First-principles data

With r²SCAN-D4//ωB97X-D3(BJ), we obtain for the gas-phase dissociative ionization e⁻ + Hf(NH2)2(NMe2)2 → Hf(NH2)(NMe2)2⁺ + NH2 + 2 e⁻ (remark: not checked against measurements) a thermochemical onset at 0 K of 9.83 eV.
With harmonic transition-state theory on r²SCAN+rVV10//rev-vdW-DF2, we obtain for the reaction Mo(CO)6* + O* → Mo(CO)5* + CO2* on Mo(111) (remark: the same calculation in rev-vdW-DF2 missed its lab check on barriers; a lower minimum lies just before the saddle) a log10 of the forward rate constant in s⁻¹ at 200 °C, per site at unit coverages of -0.4, a log10 of the forward rate constant in s⁻¹ at 300 °C, per site at unit coverages of 2.1 and a log10 of the forward rate constant in s⁻¹ at 400 °C, per site at unit coverages of 3.9.
Calculations on the reaction O-H* + Mo(NtBu)2(NMe2)2 → O-Mo(NtBu)2(NMe2)* + HNMe2 (Mo(NtBu)2(NMe2)2 = bis(tert-butylimido)bis(dimethylamido)molybdenum) on amorphous MoO3 with 4.1 OH per nm² (a model of molybdenum's native oxide) (1.46 nm² cell, gas at 10 Pa) with transition-state theory on r²SCAN+rVV10 (remark: this method missed its lab check on sticking probabilities; an upper limit; no saddle was found; one patch of a glass that a learned potential made) yield a log10 of the fraction of impinging molecules that react at 250 °C of 0.0.
With r²SCAN, we obtain for 3C-SiC (F-43m) containing 1.5×10²¹ cm⁻³ of substitutional B_C (3.12% of the C sublattice) (periodic dopants in charge state q = 0, undoped lattice parameters from r2SCAN, w/o SOC) (remark: not checked against measurements) a net magnetisation per impurity atom of 0.33 μ_B, a magnetic moment of the boron atom of 0.05 μ_B and a mag. moment on the atoms bonded to B of 0.03 μ_B.
With r²SCAN with HSE06 band edges, we obtain for interstitial N in α-Al2O3 [R-3c] (in the growth that favours it most, with chemical potentials relative to the elements of -1.03 eV for N) (remark: a lower state may be missing; not checked against measurements) an E_form at the VBM (q = +2) of 3.72 eV, an E_form at the VBM (q = +1) of 5.89 eV, an E_form at the VBM (q = 0) of 8.32 eV, an E_form at the VBM (q = -1) of 12.27 eV and a defect formation energy with EF halfway between the VBM and CBM of 8.22 eV.
With r²SCAN with HSE06 band edges, we obtain for Ca on In's site in InAl7N8 [Cm] (an ordered alloy, with the pure elements as reservoirs) (remark: not checked against measurements) a defect formation energy with EF halfway between the VBM and CBM of 0.09 eV and a favored charge state for the Fermi level at the gap center of -1 e.
Calculations on dissociative electron ionisation of an isolated GaCl2I molecule giving neutral GaClI, Cl⁺ and 2 outgoing electrons with PBE0-D3(BJ)//ωB97X-D3(BJ) (remark: not checked against measurements) yield a thermochemical onset at 0 K of 16.94 eV.
Calculations on the complexation equilibrium [Ni(H2O)6]²⁺ + C6H5O3⁻ ⇌ [Ni(C6H5O3)(H2O)4]⁺ + 2 H2O in water (ligand, in any protonation state: maltolate) with ωB97M-V/C-PCM//B3LYP-D4 with no outer waters (remark: the same calculation in ωB97M-V/SMD missed its lab check) yield a log10 of the complex formation constant at 25 °C of 21.5.
Calculations on an O vacancy in amorphous Ga-Zn oxide (Ga:Zn = 2:1) (168-atom sample no. 7) with r²SCAN + transition-state theory (remark: a learned potential made the glass; not checked against measurements; corrected for the glass's own relaxation) yield an Ea from an Arrhenius fit of the defect diffusivity over 100–400 °C, charge state +2 of 1.59 eV and a log10 of the frequency factor D0 for diffusion in cm²/s, charge +2, 100–400 °C of -1.5.
Calculations on the reaction MoOCl4* + H2 → MoHCl4(OH)* on MoCl4* + Cl* on a-Ta2O5 (from MoCl5, 4.7 OH/nm², one O moved from the surface to Mo on relaxation) (1.27 nm² periodic slab model) with optB88-vdW//r²SCAN+rVV10 (remark: not checked against measurements; one patch of a glass that a learned potential made; the precursor's own reaction is doubtful; the reference surface relaxed to a lower form; the slab has a lower form) yield a ΔE, separated reactants → adsorbed products of 0.92 eV.
With TASK on r²SCAN geometries, we obtain for GaAs (F-43m) with S on 3.7% of the As sites (8.1×10²⁰ cm⁻³) (periodic array of neutral dopants, at the undoped r2SCAN lattice, no spin-orbit coupling) (remark: not checked against measurements) a doping-induced valence band edge shift (aligned at the host cores) of -0.083 eV, a spectral weight retained by the valence band edge of 97 %, a S contribution to the valence band maximum of 1.2 %, a ΔEC on doping (host-core aligned) of -0.238 eV, a Bloch character retained by the conduction band edge of 74 % and a fraction of the conduction band edge state on sulfur of 5.7 %.
With r²SCAN with HSE06 band edges, we obtain for a copper substitutional on titanium (Cu_Ti) in tetragonal BaTiO3 (best-case growth conditions for incorporation, μ_Cu = -0.47 eV and μ_Ti = -8.88 eV with the elemental standard states as zero) (remark: the perfect host is probably unstable at 0 K; not checked against measurements) an E_form at the VBM (q = -1) of 2.43 eV, an E_form at the VBM (q = -2) of 3.62 eV, an E_form at the VBM (q = -3) of 6.22 eV and a defect formation energy with EF halfway between the VBM and CBM of 0.31 eV.
Calculations on the band of the Si-O stretch of O bonded to Hf and Si (mixed with the Si-O stretch of OH bonded to Si; motion of the slab's own bonds; the higher in wavenumber of 2 such; one mode per cell) at the reacting site after the step O-H* + O-Hf(C5H5)(NMe2)2* → (O)2Hf(C5H5)(NMe2)* + HNMe2 (earlier: HfCp(NMe2)3 binds at O-H and loses NMe2 as HNMe2) on amorphous SiO2 with a surface OH density of 4.1 nm⁻² (slab model with a cell area of 1.5 nm²) with PBEsol (remark: such values missed their lab check in r2SCAN+rVV10; one small patch, and a learned potential made the glass; the product may have lower forms) yield a ν̃_harm of 998 cm-1.
With r²SCAN+rVV10, we obtain for XeF2/C54-TiSi2(001), clean surface (coverage 0.64 per nm², reacted: split into Xe (on Ti) and 2 × F (on Ti), 2 Xe-F bonds opened) (remark: the thin slab distorts; the surface is metastable, as it has a lower form) a non-local van der Waals contribution to the adsorption energy of -0.17 eV.
With ωB97X-D3(BJ), we obtain for gaseous Ir(PF3) (name: (trifluorophosphine)iridium) a distance between Ir and P of 2.052 Å.
With transition-state theory on optB88-vdW//r²SCAN+rVV10, we obtain for the reaction [C4H4N]* + HfCl4 → Cl* + [C4H4N]HfCl3* at a full inhibitor layer of pyrrole (bound by pyrrole → C4H4N* + ½ H2; 4.0 per nm²) on bare Cu(111) (1.48 nm² cell, gas at 10 Pa) (remark: not checked against measurements; an unconfirmed saddle; with estimated vibrations) a lg(r_net / s⁻¹) per site, competing pathways excluded, T = 150 °C of 4.2, a lg(r_net / s⁻¹) per site, competing pathways excluded, T = 250 °C of 4.1 and a lg(r_net / s⁻¹) per site, competing pathways excluded, T = 350 °C of 2.6.